Calculations on CHCC* → CH* + C2* on Si-terminated NbSi2(10-12) with harmonic transition-state theory on RPBE//rev-vdW-DF2 (remark: the surface itself rearranges) yield a log10 of the forward rate constant in s⁻¹ at 200 °C of -1.7, a log10 of the forward rate constant in s⁻¹ at 300 °C of 0.8 and a log10 of the forward rate constant in s⁻¹ at 400 °C of 2.6.
With harmonic transition-state theory on RPBE//rev-vdW-DF2, we obtain for the elementary step CCN* + * → C2* + N* on Ru(10-15) a log10 of the forward rate constant in s⁻¹ at 200 °C of -3.1, a log10 of the forward rate constant in s⁻¹ at 300 °C of -0.3, a log10 of the forward rate constant in s⁻¹ at 400 °C of 1.6 and a log10 of the backward rate constant in site⁻¹ s⁻¹ at 300 °C and unit coverages of -7.8.
With harmonic transition-state theory on optB88-vdW//rev-vdW-DF2, we obtain for the elementary step BO* → B* + O* on the Ru/Si-terminated (110) surface of RuSi in the CsCl structure (remark: the same calculation in rev-vdW-DF2 missed its lab check on barriers; the surface itself rearranges) a log10 of the forward rate constant in s⁻¹ at 200 °C of -12.4, a log10 of the forward rate constant in s⁻¹ at 300 °C of -8.2, a log10 of the forward rate constant in s⁻¹ at 400 °C of -5.2 and a log10 of the backward rate constant in site⁻¹ s⁻¹ at 300 °C and unit coverages of 4.4.
Calculations on the reaction Ir(CH2CHCH2)2* → Ir(CH2CHCH2)(CH2CCH2)* + H* on Si-terminated IrSi(011) (axes b < a < c) with harmonic transition-state theory on RPBE//rev-vdW-DF2 yield a log10 of the forward rate constant in s⁻¹ at 200 °C of 4.1, a log10 of the forward rate constant in s⁻¹ at 300 °C of 5.8, a log10 of the forward rate constant in s⁻¹ at 400 °C of 6.9 and a log10 of the backward rate constant in site⁻¹ s⁻¹ at 300 °C and unit coverages of 2.0.
With harmonic transition-state theory on RPBE//rev-vdW-DF2, we obtain for SiBr2I2(a) → SiBr2I(a) + I(a) on the Si-terminated (111) face of TiSi2, Strukturbericht C54 (remark: the reactant is unbound in this method, so this means little) a log10 of the forward rate constant in s⁻¹ at 200 °C of 9.9, a log10 of the forward rate constant in s⁻¹ at 300 °C of 10.5 and a log10 of the forward rate constant in s⁻¹ at 400 °C of 10.9.
With harmonic transition-state theory on rev-vdW-DF2, we obtain for I loss from CH3I* to give CH3* and I* on the Si-terminated (210) facet of TiSi (axis convention b < c < a) (remark: this method missed its lab check on barriers) a log10 of the forward rate constant in s⁻¹ at 200 °C of 5.1, a log10 of the forward rate constant in s⁻¹ at 300 °C of 6.3, a log10 of the forward rate constant in s⁻¹ at 400 °C of 7.2, a log10 of the backward rate constant in site⁻¹ s⁻¹ at 300 °C and unit coverages of -1.0 and a log₁₀ of the surface reaction probability per collision from the gas phase at 300 °C of -1.2.
Calculations on the dissociation of adsorbed SiIN(C(CH3)(NCH(CH3)2))(CH(CH3)2) into adsorbed iPr-amd and adsorbed SiI on Ni/Si-terminated NiSi(111) (iPr-amd: N,N'-diisopropylacetamidinate) with harmonic transition-state theory on r²SCAN+rVV10//rev-vdW-DF2 (remark: the same calculation in rev-vdW-DF2 missed its lab check on barriers; the surface itself rearranges; the saddle has no imaginary mode on a rigid slab; the saddle is mainly another motion than the bond's breaking) yield a log10 of the forward rate constant in s⁻¹ at 200 °C of 8.8, a log10 of the forward rate constant in s⁻¹ at 300 °C of 9.6 and a log10 of the forward rate constant in s⁻¹ at 400 °C of 10.1.
With harmonic transition-state theory on r²SCAN+rVV10//rev-vdW-DF2, we obtain for the reaction HMe-amd* → Me-amd* + H* on Rh(111) (HMe-amd: N,N'-dimethylacetamidine, Me-amd: N,N'-dimethylacetamidinate) (remark: the same calculation in rev-vdW-DF2 missed its lab check on barriers; the slab's lower magnetic state isn't used) a log10 of the forward rate constant in s⁻¹ at 200 °C of 7.9, a log10 of the forward rate constant in s⁻¹ at 300 °C of 9.1, a log10 of the forward rate constant in s⁻¹ at 400 °C of 9.9, a log10 of the backward rate constant in site⁻¹ s⁻¹ at 300 °C and unit coverages of 5.6 and a log₁₀ of the surface reaction probability per collision from the gas phase at 300 °C of 0.0.